Simulation summary

Q: What does DFT-PBEsol give for the (001) surface of Al2GeO5 (space group Cmcm) (9.4 Å film)?
A: The electron affinity is 4.30 eV.